First-principles data

- Cd2STe (space group P4/mmm): GGA-PBEsol bulk modulus 69 GPa